Simulation summary

We ran transition-state theory on HSE06-D3(BJ)//r2SCAN+rVV10 on RuO4 adsorbed on OH/NH-covered β-Si3N4(0001), with 6.0 OH nm⁻² and 6.0 NH nm⁻² (1.50 nm² slab cell, gas phase at 10 Pa) (remark: not checked against measurements; the slab has a lower form) and found that its log10 of the equilibrium fractional coverage by the intact molecule, ignoring reactions (250 °C) is -7.4.
When polar orthorhombic (Pca21) ZrO2 with Y on 6.25% of the cation sites and compensating vacancies on 1.56% of the O sites ((111) film at +1% biaxial strain, one quasi-random Zr30Y2O63 cell, uniform polarization reversal with the polar and spacer layers swapping roles) is calculated with r2SCAN+rVV10, the volume per cation site (at the transition state) is 34.49 Å³ and the calculated band gap (at the transition state) is 4.01 eV.